BaRuO3 [Pna21]
functional: r²SCAN+U
compression modulus: 69 GPa